Simulation summary

Within DFT (PBEsol), BaCdAsF [P4/nmm] (+2% [001] uniaxial strain) is found to have a mean transverse strain of -0.503 %.
Mg2MnSe3 [C2/m] (biaxial ε∥ = +1%, (100) plane) was studied in PET-OMat-S (machine-learned potential), where its energy relative to the unstrained cell equals 1.610 meV/atom and its mean in-plane stress, positive in tension equals 1.247 GPa.
Within DFT (r2SCAN), manganese(IV) oxide [Pnnm] is found to have a magnetic moment of 0.00 μB per atom.
lithium metahafnate [C2/m] (biaxial ε∥ = +1%, (001) plane) was studied in DFT-LDA, where its longest distance from O to its first shell of neighbours equals 2.153 Å and its strain normal to the (001) plane equals -0.352 %.
Within DFT (PBEsol), elemental ruthenium [Fm-3m] is found to have a density of states within about 0.2 eV of the Fermi level of 1.051 states/eV per atom, a mean Fermi velocity of 6.969 10⁵ m/s, a shear modulus (Hill average) of 209.7 GPa, a Young's modulus (Hill average) of 522.9 GPa, an elastic constant C11 of 528.6 GPa and an elastic constant C12 of 252.3 GPa. Experiment gives Ru (P63/mmc) a shear modulus of 172.6 GPa and a Young's modulus of 413.7 GPa (polycrystal, 293 K).
Within DFT (r2SCAN), PtAg4 [Im-3m] (constrained to the PtHg4 lattice) is found to have a density of states within about 0.2 eV of the Fermi level of 0.270 states/eV per atom.
WTiO4 [Pmmm] was studied in PET-OMAD-S (machine-learned potential) (remark: without LO-TO splitting), where its highest zone-center phonon equals 741 cm⁻¹.
Within DFT (PBEsol), YScN2 [P4/mmm] (+2% uniaxial strain along [110], other dimensions held) is found to have an energy relative to the unstrained cell of 5.322 meV/atom and a uniaxial stress, positive in tension of 6.571 GPa.
SrCdF4 [P4/mmm] was studied in HSE06@PBE, where its computed band gap equals 5.97 eV.
Within DFT (PBE), TiTaRu2 [P4/mmm] (remark: without LO-TO splitting) is found to have a highest zone-center phonon of 264 cm⁻¹.
PbZnSeTe [R3m] was studied in revPBE (remark: doubtful: it relaxed to a cell whose proportions differ from the given one's by over 8%), where its electron effective mass equals 0.16 electron masses.
Within DFT (r2SCAN), marcasite-type ruthenium diarsenide [Pnnm] is found to have a shear modulus (Hill average) of 119.6 GPa, a Young's modulus (Hill average) of 288.4 GPa, a Poisson's ratio (Hill average) of 0.205, a longitudinal speed of sound in a polycrystal of 6.258 km/s and a transverse speed of sound in a polycrystal of 3.811 km/s.